Simulation summary

- surface reaction Ru(acac)2(CO)₂* -> Ru(acac)(CO)₂* + acac* on the (10-15) surface of Ru precovered with 5.9 Si per nm², 1.69 nm² cell, acac: acetylacetonate: optB88-vdW//rev-vdW-DF2 (remark: the same calculation in rev-vdW-DF2 missed its lab check on clean surfaces' barriers; DFT didn't follow the whole path) activation barrier from the adsorbed reactant 0.76 eV, energy of the transition state relative to the gas-phase reactant -1.20 eV
- CH₃CN* → CH₂CN* + H* on the Ni/Si-terminated NiSi(010) surface (lattice parameters b < a < c): r2SCAN+rVV10//rev-vdW-DF2 (remark: the same calculation in rev-vdW-DF2 missed its lab check) activation barrier from the adsorbed reactant 1.21 eV, energy of the transition state relative to the gas-phase reactant -0.80 eV
- the reaction CH2OH* → CHOH* + H* on Al/Ru-terminated RuAl(110): RPBE//rev-vdW-DF2 activation barrier from the adsorbed reactant 0.09 eV
- elementary step SiHOC(CH₃)(CHC(CH₃)(O))* → SiOC(CH₃)(CHC(CH₃)(O))* + H* over the Co/Si-terminated CoSi₂(110) slab: RPBE//rev-vdW-DF2 activation barrier from the adsorbed reactant 0.53 eV
- dissociation of CH₂CH* into CH₂C* and H* on the Si-terminated HfSi(210) surface (lattice parameters b < c < a): rev-vdW-DF2 (remark: this method missed its lab check) activation barrier from the adsorbed reactant 0.84 eV
- elementary step Si₂Cl₆* → 2 SiCl₃* on a CoSi(100) slab exposing both Co and Si and precovered with 3.4 PF₃/nm², slab area 1.17 × 10⁻¹⁴ cm² per cell: rev-vdW-DF2 (remark: this method missed its lab check on clean surfaces' barriers; the barrier may be far too high, as the path may not begin at the reactant's lowest pose; further bonds break past the saddle) activation barrier from the adsorbed reactant 1.87 eV, energy of the transition state relative to the gas-phase reactant 0.82 eV, energy of the transition state less that on the clean surface, both relative to the gas 2.32 eV
- surface reaction CO₂(a) → CO(a) + O(a) on the Si termination of tetragonal WSi₂(112) in the presence of 12.9 preadsorbed O atoms per nm², slab area 1.24 × 10⁻¹⁴ cm² per cell: optB88-vdW//rev-vdW-DF2 (remark: the same calculation in rev-vdW-DF2 missed its lab check on clean surfaces' barriers; the surface itself rearranges; the layer rearranges into a higher form than its reference, and a lower one may exist; may include a further rebuilding of the surface) activation barrier from the adsorbed reactant 1.24 eV, reverse activation barrier from the separately adsorbed products 1.82 eV, energy of the transition state relative to the gas-phase reactant 0.32 eV, energy of the transition state less that on the clean surface, both relative to the gas 0.69 eV
- Al–acac bond cleavage (Al(acac)* → Al* + acac*) on the Pt(111) facet, acac: acetylacetonate: r2SCAN+rVV10//rev-vdW-DF2 (remark: the same calculation in rev-vdW-DF2 missed its lab check) activation barrier from the adsorbed reactant 2.45 eV